Calculated properties

r2SCAN meta-GGA gives Fe1 Y3 [No. 63] a mean Y Bader volume of 24.8 Å^3 and a mean Fe Bader volume of 34.8 Å^3.
r²SCAN+rVV10 predicts that CsNa2BiBr6 [R3] has a mean Cs Bader volume of 40.3 Å^3, a mean Na Bader volume of 9.6 Å^3, a mean Bi Bader volume of 23.0 Å^3 and a mean Br Bader volume of 42.6 Å^3.
r²SCAN+rVV10 gives Ac1 La2 Rb3 Te6 [No. 12] a mean Rb Bader volume of 30.3 Å^3, a mean La Bader volume of 24.1 Å^3, a mean Ac Bader volume of 27.7 Å^3 and a mean Te Bader volume of 54.7 Å^3.
r2SCAN meta-GGA predicts that Au2 Bi1 Pb1 [No. 38] has a mean Au Bader volume of 23.8 Å^3, a mean Pb Bader volume of 24.0 Å^3 and a mean Bi Bader volume of 25.7 Å^3.
r2SCAN meta-GGA gives Ni6 Si2 Zr3 [No. 229] a mean Zr Bader volume of 15.0 Å^3, a mean Ni Bader volume of 12.5 Å^3 and a mean Si Bader volume of 15.2 Å^3.
r2SCAN meta-GGA gives Ag1 Ba1 Sn1 Sr1 [No. 216] a mean Ba Bader volume of 29.1 Å^3, a mean Sr Bader volume of 22.1 Å^3, a mean Ag Bader volume of 36.0 Å^3 and a mean Sn Bader volume of 48.8 Å^3.
r2SCAN meta-GGA gives Ge2 Ir1 La1 [No. 63] a mean La Bader volume of 21.9 Å^3, a mean Ir Bader volume of 22.9 Å^3 and a mean Ge Bader volume of 19.3 Å^3.
r2SCAN meta-GGA predicts that H4 Na2 Pt1 [No. 139] has a mean Na Bader volume of 9.3 Å^3, a mean Pt Bader volume of 30.1 Å^3 and a mean H Bader volume of 10.3 Å^3.
r2SCAN meta-GGA gives O7 Si2 Th1 Yb1 [No. 5] a mean Yb Bader volume of 15.3 Å^3, a mean Th Bader volume of 19.1 Å^3, a mean Si Bader volume of 2.8 Å^3 and a mean O Bader volume of 16.1 Å^3.
r2SCAN meta-GGA gives BaLu2S4 [Pnma] a mean Ba Bader volume of 25.4 Å^3, a mean Lu Bader volume of 14.0 Å^3 and a mean S Bader volume of 29.7 Å^3.
r2SCAN meta-GGA gives F4 H2 O2 Zn3 [No. 58] a mean Zn Bader volume of 8.8 Å^3, a mean O Bader volume of 13.3 Å^3, a mean H Bader volume of 2.0 Å^3 and a mean F Bader volume of 13.1 Å^3.
r2SCAN meta-GGA predicts that Ba2 O8 P2 Zn1 [No. 12] has a mean Ba Bader volume of 24.6 Å^3, a mean Zn Bader volume of 12.9 Å^3, a mean P Bader volume of 2.8 Å^3 and a mean O Bader volume of 16.4 Å^3.
r2SCAN meta-GGA gives Al2 Cr1 Cu1 [No. 123] a mean Cr Bader volume of 15.1 Å^3, a mean Cu Bader volume of 17.3 Å^3 and a mean Al Bader volume of 11.0 Å^3.
r2SCAN meta-GGA predicts that HfZrCuSi4 [Cmcm] has a mean Hf Bader volume of 13.5 Å^3, a mean Zr Bader volume of 13.7 Å^3, a mean Cu Bader volume of 12.4 Å^3 and a mean Si Bader volume of 17.7 Å^3.
r2SCAN meta-GGA predicts that Mn6 Sc1 Si6 [No. 191] has a mean Sc Bader volume of 10.2 Å^3, a mean Mn Bader volume of 11.2 Å^3 and a mean Si Bader volume of 15.2 Å^3.
r2SCAN meta-GGA gives Ge2 Ho1 Ir1 [No. 71] a mean Ho Bader volume of 15.9 Å^3, a mean Ir Bader volume of 22.7 Å^3 and a mean Ge Bader volume of 18.1 Å^3.
r2SCAN meta-GGA gives Au2 Ba1 Sr1 [No. 38] a mean Ba Bader volume of 29.0 Å^3, a mean Sr Bader volume of 22.1 Å^3 and a mean Au Bader volume of 37.7 Å^3.
r2SCAN meta-GGA predicts that Hf1 O4 Zr1 [No. 88] has a mean Hf Bader volume of 9.8 Å^3, a mean Zr Bader volume of 9.8 Å^3 and a mean O Bader volume of 11.9 Å^3.
r2SCAN meta-GGA predicts that Mg3 Ru1 [No. 59] has a mean Mg Bader volume of 6.6 Å^3 and a mean Ru Bader volume of 48.9 Å^3.
r²SCAN+rVV10 gives Pa1 S6 Tl2 Y2 [No. 12] a mean Tl Bader volume of 31.7 Å^3, a mean Y Bader volume of 14.5 Å^3, a mean Pa Bader volume of 20.1 Å^3 and a mean S Bader volume of 31.7 Å^3.
r2SCAN meta-GGA predicts that YAg3Ti4O12 [Im-3] has a mean Ag Bader volume of 14.8 Å^3, a mean Y Bader volume of 12.2 Å^3, a mean Ti Bader volume of 6.8 Å^3 and a mean O Bader volume of 11.3 Å^3.
r2SCAN meta-GGA predicts that In4 Ni4 Y3 [No. 71] has a mean Y Bader volume of 16.3 Å^3, a mean Ni Bader volume of 19.5 Å^3 and a mean In Bader volume of 22.3 Å^3.
r2SCAN meta-GGA gives La4 N3 O1 [No. 65] a mean La Bader volume of 20.2 Å^3, a mean O Bader volume of 14.7 Å^3 and a mean N Bader volume of 16.7 Å^3.
r2SCAN meta-GGA predicts that Ag3 Ba5 Sr1 [No. 12] has a mean Ba Bader volume of 45.3 Å^3, a mean Sr Bader volume of 33.2 Å^3 and a mean Ag Bader volume of 52.9 Å^3.